DFT results

* TeO2 on ZrNBr: r2SCAN+rVV10 interlayer binding energy 14.1 meV/Å², interlayer spacing 3.14 angstrom, interface dipole 0.0258 eV
* BiI3 on WSi2N4: r2SCAN+rVV10 interlayer binding energy 13.6 meV/Å², interlayer spacing 3.54 angstrom, interface dipole 0.0611 eV
* WTeS/WTe<sub>2</sub> vdW heterojunction: r2SCAN+rVV10 interlayer binding energy 17.9 meV/Å², interlayer spacing 3.62 angstrom, interface dipole 0.137 eV
* PtSeS/HfSe<sub>2</sub> vdW heterojunction: r2SCAN+rVV10 interlayer binding energy 14.4 meV/Å², interlayer spacing 3.36 angstrom, interface dipole 0.0514 eV
* GeI<sub>2</sub>/phosphorene vdW heterojunction: r2SCAN+rVV10 interlayer binding energy 13.8 meV/Å², interlayer spacing 3.63 angstrom, interface dipole -0.0991 eV
* PtSTe on HfS2: r2SCAN+rVV10 (remark: unreliable, as it has next to no gap) interlayer binding energy 14.7 meV/Å², interlayer spacing 3.56 angstrom, interface dipole -0.209 eV
* ZnPS<sub>3</sub>/SnS<sub>2</sub> vdW heterojunction: r2SCAN+rVV10 interlayer binding energy 13.0 meV/Å², interlayer spacing 3.44 angstrom, interface dipole -0.00349 eV
* PtSeS on PdS2: r2SCAN+rVV10 interlayer binding energy 16.1 meV/Å², interlayer spacing 3.16 angstrom, interface dipole 0.193 eV